| Crystal | Space group | System | Method | Remark | Result |
|---|---|---|---|---|---|
| cubic C | Fd-3m | substitutional Mg atom (Mg_C), charge +1, spin 3/2, about Td symmetry, nucleus: C with 4 C at 1.52 to 1.55 Å, 2.31 Å from the atom with the most spin, mean of 12 alike | PBEsol on HSE06 geometries | - | isotropic ¹³C hyperfine coupling constant 7.74 MHz; ¹³C anisotropic hyperfine parameter b (A∥ = a + 2b) 1.84 MHz; spin density integrated over the atom's Voronoi cell 0.041 electrons |
| 4H-SiC | P6_3mc | Si-site Mg (Mg_Si), 4H polytype, charge +1, spin 3/2, on the quasi-cubic site of Si, about C3v symmetry, nucleus: C with 4 Si at 1.88 to 1.90 Å, 2.93 Å from the atom with the most spin, mean of 3 alike | DD-PBE0 on HSE06 geometries | - | isotropic ¹³C hyperfine coupling constant 3.51 MHz; ¹³C anisotropic hyperfine parameter b (A∥ = a + 2b) 1.98 MHz; spin density integrated over the atom's Voronoi cell 0.053 electrons |
| diamond cubic Si | Fd-3m | C on Si's site next to interstitial Cr, charge 0, spin 2, about Cs symmetry, nucleus: C with 3 Si at 1.91 to 1.94 Å and 1 Cr at 2.08 Å, part of the defect, 2.08 Å from the atom with the most spin | HSE06 | rough, as it's sensitive to the k-mesh | isotropic ¹³C hyperfine coupling constant -15.5 MHz; ¹³C anisotropic hyperfine parameter b (A∥ = a + 2b) -2.32 MHz |
| low quartz (SiO2) | - | N–C complex (N_O–C_Si), charge 0, spin 1/2, about C1 symmetry, nucleus: C with 3 O at 1.39 Å and 1 N at 1.43 Å, part of the defect, 1.43 Å from the atom with the most spin | r2SCAN on HSE06 geometries | in a test radical the isotropic part was over 25% off the all-electron value | isotropic ¹³C hyperfine coupling constant -29.6 MHz; ¹³C anisotropic hyperfine parameter b (A∥ = a + 2b) 2.00 MHz |
| m-HfO2 | - | C–C complex (C_O–C_O), charge -1, spin 1/2, on the O site with 4 Hf at a mean 2.20 Å and the O site with 3 Hf at a mean 2.08 Å, about C1 symmetry, nucleus: C with 1 C at 1.47 Å and 4 Hf at 2.12 to 2.35 Å, part of the defect, 1.47 Å from the atom with the most spin | DD-PBE0 on HSE06 geometries | - | isotropic ¹³C hyperfine coupling constant -2.19 MHz; ¹³C anisotropic hyperfine parameter b (A∥ = a + 2b) 17.3 MHz; spin density integrated over the atom's Voronoi cell 0.207 electrons |
| sinoite (Si2N2O) | - | C–C complex (C_N–C_N), charge +1, spin 1/2, about C1 symmetry, nucleus: C with 3 Si at 1.84 to 1.86 Å, part of the defect, 2.68 Å from the atom with the most spin | DD-PBE0 on HSE06 geometries | this charge is never the stable one | isotropic ¹³C hyperfine coupling constant 9.12 MHz; ¹³C anisotropic hyperfine parameter b (A∥ = a + 2b) 14.4 MHz; spin density integrated over the atom's Voronoi cell 0.161 electrons |
| β-Ga2O3 | C2/m | C on O's site next to N on O's site, charge 0, spin 1/2, on the O site with 3 Ga at a mean 1.87 Å and the O site with 3 Ga at a mean 1.87 Å, about Cs symmetry, nucleus: C with 1 N at 1.43 Å and 3 Ga at 2.01 to 2.06 Å, part of the defect and with the most spin | r2SCAN on HSE06 geometries | this charge is never the stable one; in a test radical the isotropic part was over 25% off the all-electron value | isotropic ¹³C hyperfine coupling constant 87.4 MHz; ¹³C anisotropic hyperfine parameter b (A∥ = a + 2b) 50.4 MHz |
| alpha-Al2O3 | R-3c | C on Al's site next to a vacancy of O, charge 0, spin 1/2, about C1 symmetry, nucleus: C with 2 O at 1.47 Å and 1 Al at 2.23 Å, part of the defect and with the most spin | r2SCAN on HSE06 geometries | this charge is never the stable one; in a test radical the isotropic part was over 25% off the all-electron value | isotropic ¹³C hyperfine coupling constant 312 MHz; ¹³C anisotropic hyperfine parameter b (A∥ = a + 2b) 87.0 MHz |